Calculated properties

Crystal & Symmetry & Case & Functional & Remark & Result \\
\hline
Rb₂CaCdF₆ & Fm3̄m & neutral Cd vacancy defect, 40 atoms per supercell & DFT (PBEsol) & - & total spin magnetic moment of the cell 2 μB; largest local magnetic moment (spin contribution) 0.124 μB \\
gamma2-Mn₅Al₈ & R3m & Na dopant on a Mn site (next to 3 Al and 9 Mn), 1 in every 10 substituted & HSE06 hybrid DFT & doubtful & total spin magnetic moment of the cell 32.63 μB \\
K2NiF4-type Ca2SiO4 & I4/mmm & Er substituting for Ca, 1 in 10 & DFT (PBEsol) & - & total spin magnetic moment of the cell 2.031 μB; largest local magnetic moment (spin contribution) 2.198 μB \\
rock-salt MgSe & Fm-3m & Co substituting for Mg, 1 in 27 & TM & doubtful: the moment doesn't fit the electron count, so bands are partly filled on this k-mesh & total spin magnetic moment of the cell 2.834 μB; largest local magnetic moment (spin contribution) 2.319 μB \\
Cs₂PoAt₆ & Fm3̄m & Al dopant on a Po site, 1 in every 4 substituted & SCAN+rVV10 & doubtful: the moment doesn't fit the electron count, so bands are partly filled on this k-mesh & total spin magnetic moment of the cell 0.532 μB; largest local magnetic moment (spin contribution) 0.059 μB \\
KAgRuF6 & P312 & neutral K interstitial, 27-atom cell & DFT (PBEsol) & - & total spin magnetic moment of the cell 5 μB; largest local magnetic moment (spin contribution) 1.069 μB \\
Li2TeI6 & - & Sb substituting for Te in a sheet, 1 in 7 & r2SCAN meta-GGA & - & total spin magnetic moment of the cell 1 μB; largest local magnetic moment (spin contribution) 0.114 μB \\
Al7As6Sb & R3m & neutral As interstitial, 42-atom cell & r2SCAN meta-GGA & - & total spin magnetic moment of the cell 1 μB; largest local magnetic moment (spin contribution) 0.305 μB \\
RuAl₂ & I4/mmm & Pd dopant on an Al site, with 25% palladium & revM06 & doubtful & total spin magnetic moment of the cell 0.037 μB; largest local magnetic moment (spin contribution) 0.029 μB \\
MnZrO₃ & R3c & neutral Mn vacancy defect, 40 atoms per supercell & DFT (PBEsol) & - & total spin magnetic moment of the cell 3 μB; largest local magnetic moment (spin contribution) 4.285 μB \\
Zn₄B₆O₁₃ & I4̄3m & Cu dopant on a Zn site, 1 in every 8 substituted & r2SCAN meta-GGA & - & total spin magnetic moment of the cell 1 μB; largest local magnetic moment (spin contribution) 0.691 μB \\
Ca2MnBr6 & P-31m & neutral Br vacancy, 27-atom cell & BEEF-vdW & - & total spin magnetic moment of the cell 14 μB; largest local magnetic moment (spin contribution) 4.448 μB \\
ordered YSc₁.₅In₀.₅N₃ & Pm & neutral Y vacancy defect (site 1 of 2), 24 atoms per supercell & LAK & doubtful: the moment doesn't fit the electron count, so bands are partly filled on this k-mesh & total spin magnetic moment of the cell 2.871 μB; largest local magnetic moment (spin contribution) 0.386 μB \\
Ba₃Hf₂MnO₉ & P3̄m1 & neutral O vacancy defect (next to 1 Hf and 1 Mn), 30 atoms per supercell & DFT (PBEsol) & - & total spin magnetic moment of the cell 6 μB; largest local magnetic moment (spin contribution) 2.968 μB \\
MgZn6O7 & Imm2 & neutral Zn vacancy (site 1 of 3), 28-atom cell & r2SCAN meta-GGA & - & total spin magnetic moment of the cell 2 μB; largest local magnetic moment (spin contribution) 0.398 μB \\
KMnCl₃ & I4/mcm & neutral K vacancy defect, 30 atoms per supercell & DFT (PBEsol) & doubtful & total spin magnetic moment of the cell 0.078 μB; largest local magnetic moment (spin contribution) 4.228 μB \\